Calculated properties

Q: What does MACE-MPA-0+D3(BJ) (machine-learned potential) give for AsSbCl3I3 in P3?
A: The elastic constant C44 is 3.74 GPa and the νH is 0.228.